Simulation summary

interstitial H near the interface of HfO2 on In-terminated InP(001), 0.1 Å into the amorphous HfO2 from interface 2, the lower cation-terminated (001) face of InP against HfO2, bonded to 1 O at charge +1, bonded to 1 O at charge -1 by TASK (remark: one site in one model; a metastable level in HSE06; includes a wider rearrangement of the stack; the H stays a proton, with its electrons on the stack's own atoms; the same calculation in HSE06 missed its lab check) => transition level above valence band of InP (0/-1) 0.86 eV